At the ωB97M-V/SMD//B3LYP-D4 with no outer waters level, aqueous [Hg(C2O4)2(H2O)2]²⁻ (distorted square pyramidal, singlet, ligand bound by 3 carboxyl O; ligand, in any protonation state: oxalate) shows a lowest Wiberg bond order from Hg to the ligand's carboxyl O of 0.10, a highest Wiberg bond order from Hg to the ligand's carboxyl O of 0.30, a lowest Wiberg bond order from Hg to water of 0.04 and a highest Wiberg bond order from Hg to water of 0.05.